cubic BP, (110)-oriented surface, d_slab = 6.4 Å | DFT (PBEsol) | calculated energy band gap: 0.6 eV; vs measured: bulk BP (adamantine, F-43m): band gap 2.0 eV (300 K)
Ba2SnTiO6 (Amm2), neutral Ba vacancy, 30-atom cell, from the pure elements | r2SCAN meta-GGA (remark: doubtful: it includes the strain energy of another functional's geometry) | ΔE_f: 10.0 eV
rhombohedral ordered InAs0.4Sb0.6 (R3m, No. 160), (11-20)-oriented surface, d_slab = 6.7 Å | HSE06 hybrid DFT | ionization energy: 5.1 eV
Ni, (001)-oriented surface, d_slab = 5.3 Å | DFT (PBEsol) | magnetic moment: 0.7 μB per atom
tetragonal MoAs2 (I4/mmm, No. 139), neutral vacant arsenic site (VAs), 27-site supercell | PBE+D3(BJ) | density of electronic states g(E) within roughly 0.4 eV on either side of the Fermi level: 0.580 states/eV per atom
Ga2AlPAs2 (P3m1), Te substituting for As (next to 4 Ga), 1 in 8 | DFT (PBE) | a-axis lattice constant: 4.053 Å | lattice parameter c: 9.894 Å | mean distance between the dopant and its 4 nearest neighbours: 2.708 Å | ΔV/V (per-atom volumes): 3.428 %
rhombohedral GeBiSbSe4 (R3m, No. 160), free-standing 2D crystal, 2L | PW91 (remark: doubtful) | WF: 4.8 eV
monoclinic SnSiGe4N8 (Pm, No. 6) | RPBE | m_e*: 0.27 m0
triclinic Sn3Se4S2 (P-1, No. 2), free-standing 2D crystal, thickness 1 layer | r2SCAN+D3(BJ) | direction-averaged hole mass m_h (harmonic mean): 0.432 m0
AlN (F-43m), (110) surface, 6.2 Å film | RPBE | electron affinity (EA): 3.2 eV; vs measured: AlN (phase not stated): electron affinity 1.9 eV (clean surface, approximate)
Na3BiO4 (P2/c), Sn substituting for Bi, 1 in 4 | AM05 | total spin magnetic moment of the cell: 0.987 μ_B | largest on-site spin moment: 0.393 μ_B
cadmoselite (CdSe), (10-10)-oriented surface, d_slab = 11.2 Å | RPBE | calculated energy band gap: 1.3 eV; vs measured: bulk CdSe (hexagonal, P63mc): band gap 1.74 eV